When AlScZnMgS5 (P3m1, #156) is calculated with HSE06, on r2SCAN's cells, the HSE06 band gap change under 1% in-plane tensile strain is 202 meV.